crystal & symmetry & functional & hole mass (harmonic mean over directions) [m_e] \\
\hline
YLiOSe & P3m1 & r2SCAN & 0.634 \\
Cl$_6$GeZn & #148 & PBEsol+D3 & 0.887 \\
BInN$_3$Sc & #156 & LAK & 0.659 \\
As$_3$HSr$_5$ & #193 & LDA & 0.206 \\